DFT results

According to MACE-MPA-0 (machine-learned potential), monoclinic SrMgO4 in P2_1/c has a Hill shear modulus of 36.50 GPa, an E_Hill of 97.67 GPa, a maximum phonon frequency at Γ (simulation cell) of 871.2 cm^-1, a Poisson's ratio νH in the Hill approximation of 0.338, a polycrystalline P-wave velocity of 6.196 km/s and a speed of sound (shear waves, polycrystal) of 3.066 km/s.